First-principles data

[r2SCAN+D4] MgK2ZnH4F2 [I4/mmm] (remark: doubtful: the cell and its end members may not have kept one structure): energy relative to the composition-weighted average of MgK2ZnF6 and MgK2ZnH6 in their Fm-3m forms = -4.503 meV/atom